Formula & Symmetry & Case & Method & Remark & Result \\
\hline
amorphous In-Ga oxide (In:Ga = 2:1) & - & In atom (bonded to 6 O; 3.55 Å from the defect) at interstitial H (charge -1; as H on metal; nearest metals Ga at 1.6 Å, In at 2.3 Å, In at 2.9 Å, In at 3.5 Å and In at 3.6 Å) & HSE06 on r²SCAN geometries & such values missed their lab check, which had only other elements; a learned potential made the glass; usually not the lowest form at this charge; includes a lasting rearrangement of the glass; the sign means little, as η is near 1 & quadrupole coupling C_Q of ¹¹⁵In 206 MHz \\
bare CoSi2(111), ending in a Si-Co-Si trilayer & - & ordered monolayer of the phosphonic acid C4H11O3P (R-PO(OH)2 → RPO3H* + ½ H2, R = butyl), 4.1 molecules per nm², 2 per cell & BEEF-vdW on rev-vdW-DF2 geometries & not checked against measurements; a packing that reacted further is lower, so the layer may not last & reaction energy per molecule (from the uncoated surface and the gas, negative if favourable) -1.94 eV \\
cubic Y2O3 & Ia-3 & Al on Y's site next to N on O's site, charge +4, C1 symmetry, atom: the defect's Al, with 3 O, 1 N and 1 Y as neighbours & r²SCAN & - & single-atom (Einstein) wavenumber (stiffest axis, with all other atoms held) 612 cm-1; single-atom (Einstein) wavenumber (middle axis, with all other atoms held) 510 cm-1; single-atom (Einstein) wavenumber (softest axis, with all other atoms held) 477 cm-1 \\
OH-terminated Si(111) (one OH per surface Si atom) & - & band of the Si-O stretch of OH bonded to Si (4 modes per cell) at the reacting site after the step O-H* + MoO2Cl2 → O-MoO2Cl* + HCl, cell covering 1.2 square nanometres & r²SCAN+rVV10 & not checked against measurements; an idealized termination; the product may have lower forms & infrared intensity (per cell, field normal to the surface) 56 km/mol \\
surface-hydroxylated m-ZrO2(001) (7.5 OH_br/nm²) & - & O atom (in C5H7O2; bonded to C, and to Zr of the surface) of reacted acetylacetone (enol) (split into C5H7O2 (on Zr) and H (on O)), surface coverage 0.93 nm⁻² & PBEsol ΔSCF on r²SCAN+rVV10 geometries & not checked against measurements; other products may be lower & core-level O 1s binding-energy shift (relative to O bonded to C in gaseous Hacac) -1.01 eV \\
gas-phase dissociative ionization e⁻ + Co(CO)2(NO)(thf) → Co(CO)2(NO)⁺ + THF + 2 e⁻ & - & thf: tetrahydrofuran & B2GP-PLYP-D3(BJ)//ωB97X-D3(BJ) & not checked against measurements & thermochemical threshold energy at 0 K 8.13 eV \\
a-Al2O3 with OH coverage of 7.2 nm⁻² & - & surface O atom (bonded to H and 2 Al; donating an H bond to O; 3.4 Å below the adsorbate-free surface's top heavy atom) beside intact adsorbed Ta(NMe2)5, surface coverage 0.45 nm⁻² & r²SCAN on r²SCAN+rVV10 geometries & one small patch, and a learned potential made the glass; the surface is metastable, as it has a lower form; partly dissociated, with a bond stretched by over 18%; at best metastable, as a reacted form is lower; a bond of the surface opens & Bader charge of O (ground state) -1.54 e; Bader charge of O (with the core hole, counting its charge) -0.91 e \\
a-HfO2 with OH coverage of 6.7 nm⁻² & - & Br atom (bonded to Hf of the surface; accepting an H bond from O) of reacted SiBr4 (split into Br3Si (on O) and Br (on Hf)), surface coverage 0.84 nm⁻² & r²SCAN on r²SCAN+rVV10 geometries & one small patch, and a learned potential made the glass; other products may be lower & Bader charge of Br (ground state) -0.69 e; Bader charge of Br (with the core hole, counting its charge) 0.07 e; adsorbate's gain of Bader electrons with the core hole (which overstates the charge transfer) 0.19 \\